Relaxed structures from a DFT study of interstitial H at the perfect basal screw dislocation in GaN (P63mc)

They can include metastable forms and reference structures, such as a clean host or a free molecule. Learned potentials proposed many of the starting structures, and made any amorphous part.

The defect in the dipole's cell (Ga288HN288, charge -1), relaxed in r2SCAN:
577
Lattice="16.6421 -15.5336 1.5917 16.5744 15.5336 -1.592 0 0 12.7345" pbc="T T T"
N 23.279 7.386 -0.753
Ga 10.365 8.076 -0.615
N 12.206 7.447 -0.467
Ga 21.449 8.06 -0.545
N 21.44 10.024 -0.514
Ga 12.205 10.669 -0.483
N 21.438 4.83 -0.413
Ga 12.22 5.498 -0.407
N 17.733 7.457 -0.411
Ga 15.895 8.09 -0.397
N 15.896 10.04 -0.404
Ga 17.737 10.674 -0.405
N 15.897 4.866 -0.3
Ga 17.738 5.507 -0.312
N 17.731 12.626 -0.334
Ga 15.891 13.263 -0.308
N 12.2 2.264 -0.168
N 17.668 2.267 -0.061
Ga 15.859 2.916 -0.107
Ga 21.265 2.889 -0.09
N 22.965 2.067 0.051
Ga 29.746 2.911 0.143
N 15.903 -0.324 0.167
Ga 12.236 0.318 0.191
Ga 17.732 0.32 0.164
N 3.865 2.268 0.199
Ga 15.922 -2.271 0.317
N 21.376 -0.398 0.3
N 25.979 2.248 0.292
N 12.245 -2.913 0.388
N 17.756 -2.917 0.357
N 10.425 -0.323 0.378
Ga 10.41 -2.268 0.523
Ga 21.425 -2.321 0.472
Ga 23.2 0.215 0.517
N 10.409 -5.491 0.628
Ga 7.611 2.9 0.562
N 7.615 4.848 0.616
Ga 26.056 5.487 0.552
Ga 23.303 -4.869 0.691
N 23.279 -2.924 0.698
Ga 24.199 8.06 0.816
Ga 6.701 -4.858 0.907
N 6.688 -2.899 0.947
N 24.232 4.832 0.904
N 27.011 -5.51 0.956
Ga 9.445 5.486 0.974
N 9.432 7.436 0.964
Ga 27.008 -2.269 1.073
Ga 24.239 2.894 1.097
N 20.501 7.45 1.067
Ga 13.132 8.087 1.131
N 13.133 10.035 1.115
Ga 20.506 10.667 1.093
N 28.846 -2.918 1.203
Ga 4.853 -2.277 1.161
N 27.021 -0.325 1.218
N 13.143 4.86 1.211
Ga 20.508 5.499 1.179
N 14.971 7.455 1.197
Ga 18.664 8.088 1.17
N 18.663 10.04 1.178
Ga 14.971 10.675 1.19
Ga 6.644 0.345 1.305
N 9.392 2.249 1.253
N 18.659 4.868 1.285
Ga 14.978 5.505 1.278
N 14.971 12.623 1.27
Ga 18.656 13.261 1.265
N 4.837 -0.325 1.379
N 32.537 -0.321 1.437
Ga 28.837 0.317 1.393
Ga 13.122 2.913 1.42
Ga 1.148 0.323 1.466
N 14.946 2.271 1.502
N 20.376 2.253 1.538
Ga 18.589 2.917 1.51
N 15.009 -13.265 1.696
Ga 18.686 -12.617 1.735
Ga 14.988 0.322 1.74
N 28.825 2.265 1.725
N 13.163 -0.321 1.801
N 18.646 -0.332 1.788
Ga 20.471 0.317 1.831
Ga 4.797 2.921 1.832
N 13.189 -10.672 1.94
N 18.704 -10.667 1.899
Ga 15.02 -10.031 1.892
N 15.003 -2.91 1.923
Ga 18.677 -2.277 1.945
Ga 26.998 2.914 1.86
Ga 20.538 -10.028 1.997
N 15.014 -8.081 1.979
Ga 13.173 -7.445 2.031
Ga 18.696 -7.446 2.01
N 18.692 -5.499 2.013
Ga 15.01 -4.858 1.992
Ga 13.167 -2.27 1.957
Ga 9.443 0.319 1.96
N 6.59 2.236 2.022
N 20.535 -8.081 2.106
N 13.173 -5.495 2.058
Ga 20.533 -4.87 2.104
N 20.51 -2.927 2.074
N 27.009 4.862 2.105
N 9.472 -8.089 2.184
Ga 9.47 -4.858 2.229
N 9.461 -2.904 2.153
N 24.273 -0.351 2.152
Ga 6.666 5.485 2.198
Ga 24.237 -7.456 2.319
N 24.241 -5.505 2.302
Ga 24.241 -2.285 2.302
N 23.27 7.444 2.439
N 7.634 -5.507 2.472
Ga 26.08 -4.866 2.535
Ga 7.638 -2.258 2.527
Ga 23.273 5.485 2.503
N 26.072 -2.921 2.629
N 10.389 4.849 2.607
Ga 10.365 8.081 2.57
Ga 21.433 8.084 2.643
N 3.919 -2.911 2.75
N 7.685 -0.315 2.747
N 12.206 7.45 2.718
N 21.436 10.041 2.671
Ga 12.207 10.671 2.701
Ga 29.774 -2.271 2.816
Ga 26.052 0.329 2.815
Ga 10.374 2.907 2.846
N 21.435 4.869 2.772
Ga 12.22 5.5 2.779
N 17.733 7.458 2.772
Ga 15.895 8.091 2.787
N 15.895 10.041 2.781
Ga 17.736 10.677 2.778
N 17.731 12.628 2.85
N 23.19 2.225 2.86
N 15.9 4.866 2.884
Ga 17.739 5.508 2.872
Ga 15.891 13.264 2.877
N 2.077 -0.322 3.033
N 29.787 -0.324 2.966
Ga 3.901 0.334 3.019
Ga 31.611 0.321 3.044
N 12.198 2.266 3.023
Ga 21.402 2.911 3.023
N 17.691 2.272 3.127
Ga 15.873 2.916 3.08
N 17.769 -13.265 3.302
Ga 15.94 -12.619 3.295
Ga 29.778 2.92 3.31
N 15.911 -0.319 3.352
Ga 12.235 0.32 3.377
Ga 17.74 0.326 3.353
N 3.865 2.269 3.382
N 26.021 2.268 3.443
N 15.95 -10.669 3.468
Ga 17.781 -10.027 3.496
N 17.76 -2.907 3.545
Ga 15.924 -2.267 3.501
N 21.438 -0.324 3.465
N 21.468 -10.663 3.59
Ga 12.262 -10.025 3.551
N 12.247 -8.073 3.628
N 17.776 -8.079 3.594
Ga 15.937 -7.441 3.57
N 15.934 -5.492 3.585
Ga 17.772 -4.855 3.597
N 12.244 -2.911 3.572
N 10.424 -0.32 3.561
Ga 23.252 0.359 3.595
Ga 21.467 -7.447 3.714
N 21.47 -5.498 3.708
Ga 12.246 -4.858 3.654
Ga 10.411 -2.264 3.704
Ga 21.457 -2.271 3.653
Ga 7.609 2.901 3.746
Ga 26.066 5.519 3.735
Ga 10.403 -7.44 3.76
N 10.408 -5.487 3.805
N 7.615 4.849 3.799
N 23.304 -8.097 3.888
Ga 23.308 -4.854 3.875
N 23.293 -2.904 3.88
Ga 24.208 8.117 3.996
N 27.011 -5.504 4.14
Ga 6.7 -4.849 4.084
N 6.687 -2.892 4.126
N 24.241 4.884 4.076
N 9.431 7.44 4.147
Ga 24.249 2.937 4.226
Ga 9.444 5.489 4.158
Ga 4.851 -2.275 4.341
Ga 27.016 -2.264 4.253
N 20.493 7.464 4.251
Ga 13.133 8.088 4.317
N 13.133 10.037 4.3
Ga 20.5 10.681 4.277
N 28.851 -2.917 4.385
N 27.044 -0.321 4.385
N 9.389 2.249 4.438
N 13.148 4.861 4.395
Ga 20.499 5.511 4.365
N 14.973 7.455 4.382
Ga 18.657 8.093 4.355
N 18.659 10.045 4.362
Ga 14.971 10.676 4.375
Ga 18.653 13.265 4.45
Ga 6.643 0.347 4.49
N 18.663 4.871 4.468
Ga 14.984 5.504 4.464
N 14.969 12.625 4.455
N 4.836 -0.323 4.562
N 32.536 -0.32 4.623
Ga 1.148 0.324 4.65
Ga 28.859 0.323 4.569
Ga 13.132 2.914 4.606
N 14.961 2.274 4.688
N 20.474 2.283 4.674
Ga 18.653 2.919 4.675
N 15.029 -13.265 4.869
Ga 18.687 -12.616 4.917
Ga 14.994 0.325 4.926
N 28.879 2.269 4.883
N 13.169 -0.318 4.984
N 18.685 -0.314 4.964
Ga 20.516 0.348 5.013
Ga 4.795 2.922 5.016
Ga 27.069 2.941 4.991
N 13.202 -10.664 5.112
N 18.705 -10.666 5.081
Ga 15.03 -10.025 5.071
N 15.005 -2.904 5.106
Ga 13.169 -2.266 5.14
Ga 18.693 -2.263 5.125
Ga 9.442 0.319 5.145
Ga 20.539 -10.025 5.18
N 15.018 -8.075 5.16
Ga 13.179 -7.435 5.21
Ga 18.7 -7.438 5.193
N 13.176 -5.487 5.24
N 18.701 -5.489 5.196
Ga 15.013 -4.853 5.175
N 20.53 -2.899 5.246
N 6.588 2.238 5.205
N 20.537 -8.079 5.288
Ga 20.542 -4.85 5.283
N 9.464 -2.89 5.334
N 24.295 -0.295 5.303
N 27.037 4.89 5.265
N 9.473 -8.06 5.366
Ga 9.477 -4.839 5.408
Ga 6.665 5.486 5.381
Ga 24.237 -7.449 5.503
N 24.242 -5.497 5.485
Ga 24.247 -2.237 5.474
Ga 23.263 5.585 5.636
N 23.255 7.529 5.596
N 7.641 -5.466 5.652
Ga 26.078 -4.853 5.716
Ga 7.637 -2.256 5.711
N 26.072 -2.905 5.806
N 10.389 4.85 5.789
Ga 10.363 8.086 5.753
Ga 21.419 8.113 5.826
N 3.917 -2.9 5.933
N 7.684 -0.313 5.931
N 21.445 4.903 5.949
N 12.204 7.452 5.901
N 21.427 10.064 5.856
Ga 12.204 10.674 5.886
Ga 29.771 -2.269 6.002
Ga 26.083 0.362 5.971
N 23.239 2.281 5.96
Ga 10.375 2.907 6.028
Ga 12.219 5.502 5.961
N 17.736 7.457 5.958
Ga 15.898 8.091 5.973
N 15.895 10.041 5.965
Ga 17.735 10.679 5.964
N 17.729 12.63 6.035
N 15.911 4.865 6.069
Ga 17.751 5.504 6.06
Ga 15.888 13.266 6.063
N 2.074 -0.318 6.219
N 29.783 -0.322 6.154
Ga 3.899 0.335 6.204
Ga 31.609 0.322 6.232
N 12.198 2.266 6.202
Ga 21.452 2.951 6.204
N 17.741 2.278 6.298
Ga 15.906 2.915 6.259
N 17.771 -13.263 6.485
Ga 15.943 -12.618 6.48
N 15.928 -0.314 6.531
Ga 17.763 0.33 6.531
N 26.139 2.284 6.524
Ga 29.783 2.92 6.497
N 21.475 -0.298 6.645
Ga 12.236 0.321 6.56
N 3.862 2.27 6.566
N 15.951 -10.668 6.651
Ga 12.283 -10.011 6.726
Ga 17.782 -10.026 6.678
N 17.767 -2.902 6.721
Ga 15.931 -2.264 6.682
N 10.425 -0.318 6.746
N 21.467 -10.662 6.773
N 12.259 -8.06 6.807
N 17.777 -8.078 6.773
Ga 15.939 -7.438 6.754
N 15.937 -5.489 6.767
Ga 12.252 -4.85 6.838
Ga 17.775 -4.851 6.778
N 12.247 -2.905 6.755
Ga 21.471 -2.251 6.834
Ga 23.292 0.418 6.767
Ga 10.419 -7.414 6.937
Ga 21.469 -7.444 6.894
N 21.476 -5.495 6.884
Ga 10.412 -2.262 6.89
Ga 7.609 2.9 6.929
Ga 26.102 5.572 6.892
N 10.413 -5.467 6.984
N 7.614 4.849 6.982
N 23.304 -8.096 7.07
Ga 23.312 -4.839 7.055
N 23.305 -2.884 7.053
N 24.262 5.08 7.138
Ga 24.413 3.105 7.214
Ga 24.214 8.101 7.183
N 27.007 -5.496 7.323
Ga 6.699 -4.844 7.274
N 6.687 -2.887 7.312
Ga 9.443 5.489 7.34
N 9.43 7.44 7.329
Ga 27.007 -2.256 7.436
N 20.5 7.463 7.439
Ga 4.85 -2.273 7.527
Ga 13.133 8.089 7.499
Ga 18.663 8.091 7.541
N 13.132 10.037 7.482
N 18.66 10.045 7.546
Ga 20.499 10.685 7.467
N 28.844 -2.913 7.57
N 27.024 -0.315 7.572
N 9.389 2.249 7.62
N 13.147 4.861 7.576
Ga 14.984 5.503 7.644
Ga 20.522 5.504 7.563
N 14.972 7.454 7.564
Ga 14.97 10.677 7.558
N 14.964 12.626 7.64
Ga 18.652 13.266 7.635
N 4.835 -0.321 7.747
Ga 6.643 0.346 7.674
N 18.68 4.866 7.657
N 32.53 -0.319 7.812
Ga 1.143 0.326 7.837
Ga 28.847 0.323 7.758
Ga 13.134 2.914 7.781
N 14.963 2.272 7.853
N 20.542 2.279 7.879
Ga 18.695 2.913 7.866
N 15.034 -13.264 8.055
Ga 18.682 -12.616 8.104
N 18.694 -0.315 8.143
Ga 14.999 0.324 8.102
N 28.882 2.266 8.07
N 13.172 -0.317 8.165
Ga 20.538 0.33 8.205
Ga 4.794 2.921 8.2
Ga 27.062 2.911 8.171
N 13.203 -10.663 8.295
N 18.703 -10.666 8.266
Ga 15.031 -10.026 8.257
N 15.02 -8.076 8.343
N 15.008 -2.905 8.285
Ga 13.172 -2.265 8.323
Ga 18.697 -2.266 8.305
Ga 9.442 0.319 8.329
Ga 20.537 -10.026 8.363
Ga 13.18 -7.435 8.399
Ga 18.697 -7.444 8.375
N 13.176 -5.486 8.425
N 18.697 -5.497 8.376
Ga 15.014 -4.853 8.358
N 20.527 -2.921 8.407
N 6.588 2.238 8.389
N 27.024 4.871 8.441
N 20.537 -8.079 8.468
N 9.501 -8.015 8.543
Ga 20.538 -4.863 8.456
N 9.464 -2.893 8.519
N 24.246 -0.25 8.533
Ga 9.477 -4.845 8.596
Ga 6.664 5.484 8.564
Ga 24.235 -7.45 8.683
N 24.24 -5.497 8.663
Ga 24.229 -2.218 8.66
N 7.64 -5.472 8.841
Ga 23.3 5.539 8.815
N 23.267 7.492 8.795
Ga 26.072 -4.846 8.899
Ga 7.638 -2.258 8.897
Ga 10.363 8.083 8.933
N 26.058 -2.895 8.991
N 10.389 4.85 8.971
Ga 21.432 8.098 9.012
N 21.431 10.052 9.039
N 3.916 -2.897 9.12
N 7.683 -0.313 9.116
N 21.47 4.855 9.142
Ga 12.22 5.501 9.143
N 12.204 7.45 9.083
N 17.735 7.456 9.14
N 15.895 10.041 9.148
Ga 12.203 10.671 9.068
Ga 17.736 10.676 9.148
Ga 29.764 -2.267 9.189
Ga 26.061 0.328 9.177
Ga 10.376 2.907 9.209
N 15.905 4.865 9.249
Ga 17.746 5.503 9.237
Ga 15.897 8.09 9.155
N 17.729 12.628 9.219
Ga 15.888 13.264 9.246
N 29.766 -0.32 9.347
N 2.073 -0.318 9.402
Ga 3.899 0.334 9.388
Ga 31.595 0.322 9.421
N 12.2 2.264 9.381
Ga 15.89 2.914 9.428
N 17.713 2.269 9.456
Ga 21.41 2.886 9.525
Ga 24.438 3.026 9.554
N 17.763 -13.262 9.674
Ga 15.931 -12.621 9.674
N 15.921 -0.319 9.711
Ga 12.237 0.319 9.741
Ga 17.756 0.322 9.708
Ga 29.744 2.909 9.707
N 15.945 -10.671 9.84
N 21.397 -0.39 9.847
N 26.194 2.213 9.769
N 3.862 2.269 9.751
Ga 12.274 -10.024 9.913
Ga 17.778 -10.031 9.864
Ga 15.936 -7.443 9.94
N 12.248 -2.907 9.938
N 17.764 -2.912 9.897
Ga 15.93 -2.268 9.864
N 10.426 -0.321 9.929
N 21.466 -10.663 9.956
N 12.259 -8.07 9.994
N 17.774 -8.083 9.957
N 15.934 -5.494 9.951
Ga 12.252 -4.853 10.024
Ga 17.773 -4.859 9.959
Ga 21.435 -2.307 10.021
Ga 21.467 -7.45 10.077
Ga 10.421 -7.418 10.133
N 21.469 -5.502 10.067
Ga 10.412 -2.266 10.074
Ga 23.223 0.273 10.095
Ga 7.61 2.899 10.112
Ga 26.087 5.52 10.086
N 10.413 -5.47 10.177
Ga 23.307 -4.852 10.234
N 23.291 -2.901 10.235
N 22.977 2.104 10.151
N 7.615 4.848 10.165
N 23.303 -8.098 10.251
N 24.282 4.877 10.341
Ga 24.21 8.071 10.382
N 27.006 -5.501 10.501
Ga 6.703 -4.854 10.461
N 6.688 -2.895 10.499
Ga 9.444 5.487 10.523
N 9.431 7.438 10.512
Ga 27.001 -2.269 10.63
N 20.5 7.446 10.619
Ga 4.852 -2.276 10.713
Ga 20.515 5.489 10.729
N 14.972 7.453 10.747
Ga 13.132 8.087 10.682
Ga 18.665 8.085 10.723
N 13.132 10.035 10.665
N 18.662 10.039 10.73
Ga 14.97 10.675 10.741
Ga 20.505 10.671 10.652
N 28.841 -2.918 10.754
N 27.004 -0.335 10.783
N 9.391 2.248 10.802
N 13.145 4.86 10.759
N 18.659 4.868 10.838
Ga 14.981 5.503 10.826
N 14.966 12.624 10.822
Ga 18.656 13.262 10.817
N 4.837 -0.324 10.93
Ga 6.643 0.345 10.857
N 32.53 -0.32 10.992
Ga 1.143 0.324 11.019
Ga 28.818 0.325 10.954
N 14.958 2.271 11.036
Ga 13.13 2.912 10.963
N 20.343 2.24 11.096
Ga 18.579 2.915 11.058
N 15.009 -13.264 11.25
Ga 18.682 -12.617 11.289
N 13.169 -0.32 11.349
N 18.645 -0.34 11.337
Ga 14.995 0.322 11.284
N 28.811 2.269 11.29
Ga 15.019 -10.033 11.445
Ga 20.476 0.307 11.381
Ga 4.797 2.92 11.383
Ga 26.945 2.903 11.425
N 13.187 -10.673 11.49
N 18.702 -10.667 11.451
Ga 20.537 -10.028 11.547
N 15.016 -8.082 11.529
Ga 15.011 -4.859 11.542
N 15.006 -2.91 11.469
Ga 13.17 -2.268 11.507
Ga 18.677 -2.282 11.493
Ga 9.443 0.318 11.512
Ga 18.693 -7.45 11.56
Ga 13.176 -7.445 11.586
N 13.174 -5.494 11.611
N 18.688 -5.505 11.561
Ga 20.53 -4.883 11.646
N 20.506 -2.946 11.607
N 6.59 2.237 11.572
N 9.49 -8.06 11.729
N 20.535 -8.082 11.653
N 9.462 -2.901 11.705
N 26.999 4.853 11.656
Ga 6.665 5.482 11.748
N 24.237 -5.505 11.848
Ga 9.473 -4.854 11.784
N 24.251 -0.36 11.756
H 23.19 2.116 11.751
Ga 24.234 -7.456 11.867
Ga 24.235 -2.29 11.86
N 7.637 -5.497 12.03
Ga 23.307 5.382 11.999
Ga 26.077 -4.869 12.087
Ga 7.638 -2.26 12.081
N 26.067 -2.929 12.184
N 10.388 4.849 12.156
N 3.919 -2.908 12.305
N 7.684 -0.316 12.299
Ga 29.767 -2.27 12.369
Ga 26.013 0.32 12.379
Ga 10.376 2.906 12.393
N 29.773 -0.323 12.523
N 2.077 -0.321 12.584
Ga 3.901 0.333 12.57
Ga 31.599 0.32 12.6
N 17.762 -13.264 12.857
Ga 15.929 -12.622 12.856
N 15.944 -10.672 13.024
Ga 17.777 -10.031 13.048
N 21.467 -10.663 13.14
Ga 12.255 -10.039 13.106
N 17.773 -8.084 13.144
Ga 15.934 -7.446 13.123
N 15.931 -5.497 13.137
Ga 17.77 -4.863 13.146
N 12.248 -8.083 13.181
Ga 12.246 -4.861 13.207
Ga 21.465 -7.454 13.264
Ga 10.407 -7.444 13.319
N 21.463 -5.507 13.259
N 23.304 -8.1 13.437
